At the DFT (LDA) level, parallel bilayer GaSe with AbbA BccB stacking (out-of-plane pressure of 1 GPa, stacking labeled bottom to top, anions in uppercase) (remark: not checked against measurements) shows a d_int (distance between the layers' facing atomic planes) of 2.935 angstrom, a ΔV (top vacuum − bottom vacuum) of -41.3 mV, an interlayer shear mode frequency in the rigid-layer approximation of 17.9 1/cm, an interlayer breathing mode frequency in the rigid-layer approximation of 32.2 1/cm and an atom-averaged electrostatic potential of the upper layer minus that of the lower layer of -43.5 mV.
At the DFT (LDA) level, a bilayer of MoSSe (S-Mo-Se from the bottom) on MoSSe (Se-Mo-S from the bottom) in AbA BcB stacking (under a vertical pressure of 2 GPa, sites lettered from the bottom, anions in capitals) (remark: not checked against measurements) shows a d_int (distance between the layers' facing atomic planes) of 2.671 angstrom, a ΔV (top vacuum − bottom vacuum) of -132.6 mV, an interlayer shear mode frequency in the rigid-layer approximation of 29.3 1/cm, an interlayer breathing mode frequency in the rigid-layer approximation of 47.1 1/cm, a valence band splitting at the K point (top two bands) of 141 meV and an atom-averaged electrostatic potential of the upper layer minus that of the lower layer of -128.7 mV.
According to rev-vdW-DF2, bilayer WSSe with the Se–Se interface (S–W–Se/Se–W–S) and AbA BcB stacking (out-of-plane pressure of 2 GPa, stacking labeled bottom to top, anions in uppercase) (remark: not checked against measurements; sensitive to the choice of valence shells) has a d_int (distance between the layers' facing atomic planes) of 3.025 angstrom.
At the DFT (LDA) level, a bilayer of H-WSeTe (Se-W-Te from the bottom) in AbA BaB stacking (stacking sequence read from the bottom up, capital letters denote anions) (remark: not checked against measurements) shows a d_int (distance between the layers' facing atomic planes) of 3.171 angstrom, a ΔV (top vacuum − bottom vacuum) of 1238.4 mV, an interlayer shear mode frequency in the rigid-layer approximation of 17.8 1/cm and an interlayer breathing mode frequency in the rigid-layer approximation of 26.8 1/cm.